(101) surface of α-cristobalite SiO2 with 4.9 Q³ silanols/nm², band of the O-H stretch of hydrogen-bonded OH bonded to Mo (one mode per cell) at the reacting site after the step O-MoCl3(OH)* + H2O → O-MoCl2(OH)2* + HCl (earlier: MoCl5 binds at O-H and loses Cl as HCl, then H2O replaces the grafted group's Cl with OH, releasing HCl), 1.6 nm² cell by r²SCAN+rVV10 (remark: not checked against measurements; the product may have lower forms) → I_IR per cell (E ⊥ surface) 120 km/mol